| Crystal | System | Method | Remark | Result |
|---|---|---|---|---|
| free-standing (101) slab of polar orthorhombic (Pca21) ZrO2 with 8 cation layers | polar c axis, -1.5% in-plane biaxial strain, 1 OH⁻ on the P+ face and 1 H⁺ on the P− face per 36 Å² | r2SCAN+rVV10 | not checked against measurements | average M–O_2c bond length on the positive polar face 2.02 Å; average Bader charge on O atoms bonded to 2 cations at the positively polarized surface -1.27 e; average M–O_3c bond length on the positive polar face 2.19 Å; average Bader charge on O atoms bonded to 3 cations at the positively polarized surface -1.33 e; ⟨d(M–OH)⟩ for μ_2-OH on the P+ face 2.23 Å; Bader charge averaged over OH species bonded to 2 cations at the surface with positive bound charge -0.70 e |
| free-standing (100) slab of polar orthorhombic (Pca21) HfO2 with 7 cation layers | polar axis along c, clean surfaces | r2SCAN+rVV10 | not checked against measurements | average bond length of 2-fold coordinated surface O 2.01 Å; average q_Bader of surface O bound to 2 cations -1.27 e; average bond length of 3-fold coordinated surface O 2.07 Å; average q_Bader of surface O bound to 3 cations -1.30 e; average bond length of 4-fold coordinated surface O 2.22 Å; average q_Bader of surface O bound to 4 cations -1.34 e |
| freestanding Hf0.5Zr0.5O2 membrane with (010) faces and 8 cation layers, derived from the antipolar orthorhombic Pbca polymorph | Miller indices referred to a 10.0 × 5.2 × 5.1 Å cell, alternating Hf and Zr planes, clean surface | r2SCAN+rVV10 | not checked against measurements | mean bond length of oxygen with 2 cation neighbours on the face of higher vacuum level E_vac 1.96 Å; average Bader charge of 2-fold cation-coordinated oxygen at the higher-vacuum-level surface -1.21 e; mean bond length of oxygen with 3 cation neighbours on the face of higher vacuum level E_vac 2.09 Å; average Bader charge of 3-fold cation-coordinated oxygen at the higher-vacuum-level surface -1.32 e; mean bond length of oxygen with 4 cation neighbours on the face of higher vacuum level E_vac 2.26 Å; average Bader charge of 4-fold cation-coordinated oxygen at the higher-vacuum-level surface -1.38 e |